Calculated properties

Ag3GaBi3S8 [R-3m], neutral interstitial Ga (Ga_i), 30-atom host supercell, chemical potentials taken from the elemental phases
functional: DFT-r2SCAN
formation enthalpy: -0.94 eV